Q: What does r2SCAN+rVV10 give for tetragonal Cs2ZrI5Br in I4mm, #107?
A: The energy separation between the two highest valence bands is 0.00 eV.

Task: estimate the r2SCAN+rVV10 result for triclinic Gd6IrI10 in P-1, #2.
Answer: average QTAIM charge of Gd 1.63 e, average QTAIM charge of Ir -2.90 e and average QTAIM charge of I -0.69 e